One impact of a neutral 25 eV H atom on substrate-free single-layer h-BN (incident along the normal, aimed at a point 0.1 Å from the highest B atom, on a line that passes 0.10 Å from B at the top and 1.38 Å from N at the top, slab at 0 K, at the moment of the greatest force on the projectile) was studied in RPBE on r2SCAN geometries (remark: not checked against measurements; one trajectory, not a mean), where its potential energy referenced to the undisturbed surface and a distant projectile equals 22.80 eV.